Computed values

formula, symmetry, functional, remark, result
Sc2FeAl4Si2, I4/mmm, r2SCAN meta-GGA, -, speed of the fastest magnons 160 km/s
FeAgAl2, P4/mmm, r2SCAN meta-GGA, "The state that began with all its spins parallel has lost its moments, and lies 92 meV per spin above this order in r2SCAN, which is far less than parallel spins do in the model. So its spins don't follow the model, and none of these values can be relied on", speed of the fastest magnons 150 km/s
Ti2FeIn, P4/mmm, r2SCAN meta-GGA, "With all its spins parallel, the crystal lies 20 meV per spin above this order in r2SCAN, which is far more than in the model. So its spins don't follow the model, and none of these values can be relied on", speed of the fastest magnons 20 km/s
Ti4Nb3Pd, Pmmm, r2SCAN meta-GGA, "The state that began with all its spins parallel has moments of quite other sizes, and lies 6.7 meV per spin above this order in r2SCAN, which is far less than in the model. So its spins don't follow the model, and none of these values can be relied on", speed of the fastest magnons 39 km/s; lowest spin-wave speed c_min 25 km/s
MgTi2Pd3, P4/mmm, r2SCAN meta-GGA, -, speed of the fastest magnons 7.1 km/s; lowest spin-wave speed c_min 5.7 km/s
Ti2CoIr2PdAl2, P-4m2, r2SCAN meta-GGA, -, speed of the fastest magnons 19 km/s
CaCoGa, P4/nmm, r2SCAN meta-GGA, -, speed of the fastest magnons 84 km/s
CrMoO3, R-3, r2SCAN meta-GGA, -, speed of the fastest magnons 28 km/s; lowest spin-wave speed c_min 15 km/s
AgPtSbO6, P-31c, r2SCAN meta-GGA, -, speed of the fastest magnons 46 km/s
InCrSe3, Pnma, r²SCAN+rVV10, -, speed of the fastest magnons 5.0 km/s
FeCuAl2, P4/mmm, r2SCAN meta-GGA, "The state that began with all its spins parallel has moments of quite other sizes, and lies 88 meV per spin above this order in r2SCAN, which is far less than in the model. So its spins don't follow the model, and none of these values can be relied on", speed of the fastest magnons 170 km/s
TiMnRuSn, I-4m2, r2SCAN meta-GGA, -, speed of the fastest magnons 42 km/s
Sc2MnZnC, P4/mmm, r2SCAN meta-GGA, "With all its spins parallel, the crystal lies 288 meV per spin above this order in r2SCAN, which is far more than in the model. So its spins don't follow the model, and none of these values can be relied on", speed of the fastest magnons 79 km/s; lowest spin-wave speed c_min 65 km/s
TiVIn2, P4/mmm, r2SCAN meta-GGA, -, speed of the fastest magnons 190 km/s